Calculated properties

DFT (r2SCAN) predicts that a Ga atom (bonded to 4 O; to 5 O without the defect; 2.15 Å from the defect) at an O vacancy holding one H (charge +1; as H on metal; the missing O was bonded to 3 Ga; nearest metals Ga at 1.8 Å, Ga at 2.0 Å, Ga at 2.1 Å, Ga at 3.1 Å and Ga at 3.6 Å) in amorphous indium gallium oxide with an atomic In:Ga ratio of 1:5 (remark: such values missed their lab check; a learned potential made the glass) has a ⁷¹Ga quadrupole coupling C_Q (eQV_zz/h) of -20.3 MHz and a quadrupolar asymmetry parameter η_Q of 0.68. rev-vdW-DF2 on r2SCAN+rVV10 geometries gives the reaction Zn-O + H2 → Zn-H + H-O of one molecule with one Zn-O bond in glassy ZnSnO3 (at the bond with the lowest TS energy found) (remark: barely checked against measurements; a learned potential made the glass; probably about 0.2 eV too low, to judge by coupled cluster on molecules; the search is unsure in glasses with a metal; reducing the cations instead may be far more favourable; the molecule may have easier ways to react) an E_act with respect to the molecule's most favorable state next to the bond of 0.31 eV. B3LYP-D4/C-PCM predicts that the first transition state in the aqueous cleavage of the Si-H bond of SiH2(CH3)-H (a cluster model of hydrogen-rich SiC or SiCO) by F⁻ (3 further explicit waters, etchant at 1 mol/L, associative path; at this point: Si-F forms) has a Si–H(leaving group) distance of 1.491 Å, a magnitude of the imaginary vibrational frequency of 106 1/cm, an internuclear distance of the nascent Si–F bond of 2.191 Å and a ∠(incoming group···central atom–leaving group) of 79 °. DFT (r2SCAN) predicts that an O vacancy with added 2 Cl near the interface of SiO2 on Si(001) (model 2) (Si side of interface 1, d = 0.8 Å) (remark: one site in one model; one charge is only metastable; the same calculation in HSE06 missed its lab check) has a trap energy E_T − E_V for the +2/+1 transition, referenced to the Si valence band of -0.17 eV. DD-RSH-CAM gives an Er-for-B substitution in cubic BP (remark: not converged with the cell's size) a 300 K emission peak width (FWHM) for capture of a CBM electron by the +1 charge state of 0.24 eV. HSE06 on r2SCAN geometries predicts that an O atom (bonded to 1 Ga and 3 Zn; 3.00 Å from the defect) at an O vacancy holding one H (charge +1; as H on metal; the missing O was bonded to 1 Ga and 2 Zn; nearest metals Zn at 1.8 Å, Ga at 1.8 Å, Ga at 2.8 Å, Zn at 2.9 Å and Zn at 3.4 Å) in a-In–Ga–Zn–O with cation ratio In:Ga:Zn = 1:3:6 (remark: such values missed their lab check; a learned potential made the glass; the sign means little, as η is near 1) has a ¹⁷O quadrupole coupling C_Q (eQV_zz/h) of -3.27 MHz. DFT (r2SCAN) gives sphalerite-structure AlN:(B,Gd) with 16.7 at.% B and 16.7 at.% Gd relative to all cations (stress-free, Al32B8Gd8N48 SQS supercell, one configuration) (remark: not checked against measurements) a unit-cell dimension a of 4.440 Å. RPBE//rev-vdW-DF2 predicts that SiHCl3* → SiHCl2* + Cl* on Si-terminated C54-TiSi2(111) with 13.2 F/nm² preadsorbed (1.36 nm² surface supercell) (remark: the surface itself rearranges; the layer rearranges into a lower form than its reference; counts from the reactant's rearranged layer; the search may have missed a lower arrangement of the layer; may include a further rebuilding of the surface; the layer is metastable; further bonds break past the saddle; the reactant is unbound in this method, so this means little) has a barrier height from the adsorbed reactant to the transition state of 3.18 eV. DFT (r2SCAN) predicts that interstitial Zn diffusion in tetragonal hafnium silicate (HfSiO4) (space group I41/amd) (path: the lowest for long-range travel along one line, charge 0) (remark: not checked against measurements) has an E_mig of 0.49 eV, a migration volume (positive if pressure raises the barrier) of -1.5 Å3, a biaxial strain sensitivity of the activation energy for migration, (001) plane, tension positive of -117 meV/% and a strain sensitivity of the diffusion (migration) barrier, ∂E_m/∂ε, uniaxial stress along [100], tension positive of -56 meV/%. DFT (r2SCAN) gives an O atom (bonded to 3 Ga; 2.99 Å from the defect) at interstitial H (charge -1; as a hydroxyl; nearest metals Ga at 2.4 Å, Ga at 2.6 Å, Zn at 2.6 Å, Ga at 2.7 Å and Zn at 2.9 Å) in amorphous Ga-Zn oxide (Ga:Zn = 5:1) (remark: not checked against measurements; a learned potential made the glass; metals trap two of the electrons; includes a lasting rearrangement of the glass; without the cell's charged background, about 0.2 eV higher per unit of positive charge; with the core hole its sign may differ) a ΔE_B(O 1s, initial state) with respect to the pristine-film O average of 0.65 eV and a defect-induced initial-state shift in the O 1s binding energy of the same atom of -0.16 eV. B3LYP-D4/C-PCM gives the aqueous cleavage of the Si-Si bond of SiF3-SiH2F (a cluster model of silicon) by HF2⁻ (3 further explicit waters, etchant at 1 mol/L, associative path) (remark: this method missed its lab check) a free energy rise between the two structures that determine the ωB97M-V barrier (25 °C) of 71.9 kJ mol⁻¹. DFT (r2SCAN) predicts that an O atom (bonded to 2 Ga and 2 Zn; 3.93 Å from the defect) at interstitial H (charge -1; as H on metal; nearest metals Zn at 1.6 Å, Zn at 1.8 Å, Ga at 3.1 Å, Ga at 3.2 Å and Zn at 3.3 Å) in amorphous Ga-Zn oxide (Ga:Zn = 1:1) (remark: not checked against measurements; a learned potential made the glass; usually not the lowest form at this charge; without the cell's charged background, about 0.2 eV higher per unit of positive charge; with the core hole its sign may differ) has a ΔE_B(O 1s, initial state) with respect to the pristine-film O average of 0.32 eV and a defect-induced initial-state shift in the O 1s binding energy of the same atom of -0.20 eV. PBEsol ΔSCF on r2SCAN+rVV10 geometries gives an N atom (bonded to 2 C and Mg; accepting an H bond from O; one of 4 alike) of intact adsorbed bis(N,N'-diisopropylacetamidinato)magnesium on hydroxylated α-cristobalite SiO2(101) (single silanols, 4.9 OH/nm²) (θ = 0.61 nm⁻²) (remark: its lab check passed, but had no case like this; at best metastable, as a reacted form is lower) a N 1s core ionization energy (relative to the vacuum level of the surface with no adsorbate, calibrated using one experimental peak) of 403.21 eV. r2SCAN ΔSCF on r2SCAN+rVV10 geometries gives an F atom (bonded to 2 Cu of the surface) of reacted NF3 (split into NO (with O from the slab, with no bond to the surface) and 3 × F (on Cu)) on bare (111) face of Cu2O (θ = 0.81 nm⁻²) (remark: not checked against measurements; another termination may be more stable; the surface is metastable, as it has a lower form; includes a rearrangement of the slab; other products may be lower; less sure, as electrons probably drifted into a level that the hole pulls down) a F 1s core-electron binding energy shift (ΔCEBE) relative to F bound to N in an isolated NF3 molecule of -7.17 eV and a F 1s core-level shift minus its initial-state part, relative to F bonded to N in gas-phase NF3 of -3.80 eV. PBEsol ΔSCF on r2SCAN+rVV10 geometries predicts that a Cl atom (bonded to Zr of the surface; accepting an H bond from O) of intact adsorbed Si(nPr)Cl3 on hydroxylated monoclinic ZrO2(-111), with 4.5 bridging OH per nm² (coverage 0.75 per nm²) (remark: not checked against measurements; partly dissociated, with a bond stretched by over 18%; at best metastable, as a reacted form is lower; a bond of the surface opens) has a Cl 2p3/2 core-level binding energy shift relative to Cl bonded to Si in Si(nPr)Cl3 vapor of -2.92 eV. r2SCAN+rVV10 predicts that the reaction GaCH3(g) + H* → GaH(CH3)* (insertion in a surface bond) at a surface Ge atom on Ge(001)-(2×1):H (surface cell area 2.56 nm²) has a change in activation energy on including ZPE, with the adsorbed state as the initial state of -0.03 eV, a difference in zero-point energy between the transition state and the separated reactants of 0.01 eV, a change in the pre-reaction adsorption energy on including ZPE of 0.04 eV and a zero-point energy correction to the reaction energy from the separated reactants to the product of 0.06 eV. PBEsol on r2SCAN+rVV10 geometries gives a substrate-free HfO2 film 6 cation layers thick, cut parallel to the (001) plane of the monoclinic P21/c crystal ((2×1) surface supercell, unpassivated, 1 La_Hf + 1 F_O per 53 Å², dopants in the top cation layer) (remark: not checked against measurements) an E_sol, La from hexagonal La2O3 and HF, monoclinic HfO2 and H2O given off of -2.709 eV per La and a dopant-induced shift in the vacuum-level step ΔE_vac (dopant side minus far side) of -1.00 eV. ωB97M-V//ωB97X-D3(BJ) gives an intermediate of the gas-phase ligand exchange MoO2I2 + Al(N(CH3)2)3 → MoO2(N(CH3)2)I + Al(N(CH3)2)2I (on the singlet surface, new bonds made with the old ones still present) (remark: not checked against measurements) a ΔH(298 K) relative to separated reactants of -117.8 kJ mol⁻¹. PBEsol ΔSCF on r2SCAN+rVV10 geometries gives an O atom (in CH3O3S; bonded to S; accepting an H bond from O) of reacted MeSO3H (split into CH3O3S (on Ti) and H (on O)) on hydroxylated anatase TiO2 (001) facet with 4.7 singly coordinated OH groups per nm² (θ = 0.78 nm⁻²) (remark: its lab check passed, but had no case like this; the real surface's full reconstruction is left out; other products may be lower) an O 1s core ionization energy (relative to the vacuum level of the surface with no adsorbate, calibrated using one experimental peak) of 537.72 eV and an E_B(O 1s) − E_B(substrate O 1s) of 2.03 eV. DFT (r2SCAN) gives Be on Al's site next to Ga on Al's site in wurtzite AlN (space group P63mc) (charge -1, atom: Ga with 4 N at 1.93 to 1.97 Å, part of the defect) a ground-state partial charge on gallium from Bader analysis of 1.59 e. DD-RSH-CAM gives K on Zn's site in Zn2SnO4 (space group P4122) (on the 4c site with 4 O neighbours at a mean 1.99 Å) a closest potassium–oxygen distance, charge state +1 of 2.30 Å, a displacement of K from the lattice site in charge state +1 of 0.10 Å, a closest potassium–oxygen distance, charge state 0 of 2.27 Å, a displacement of K from the lattice site in charge state 0 of 0.12 Å, a closest potassium–oxygen distance, charge state -1 of 2.31 Å and a displacement of K from the lattice site in charge state -1 of 0.04 Å. DD-r2SCAN gives the point defect W_i in m-hafnium oxide (total magnetic moment 0 μB for q = 0 and 1 μB for q = -1) (remark: the spin is unsure) a ΔQ (0/-1) of 6.03 amu^½ Å and a maximum displacement of any atom between the q = 0 and q = -1 geometries of 0.47 Å. rev-vdW-DF2 gives CH3N(CH3)CH2CHN(CH3)CH3* → CH3N(CH3)CH2CH* + N(CH3)2* on Co/Si-terminated CoSi2(110) (remark: this method missed its lab check) a barrier height from the adsorbed reactant to the transition state of 0.93 eV. B3LYP-D4/C-PCM with no outer waters gives [Mo(C4H3O6)(OH)(H2O)2] in water (octahedral, triplet, ligand bound by 1 alcohol O and 2 carboxyl O, protonated at alcohol O; ligand, in any protonation state: L-tartrate) an O–H bond length for the most positively charged H of 0.974 Å, a ZPE of 376.0 kJ mol⁻¹ and a CN(Mo) of 6.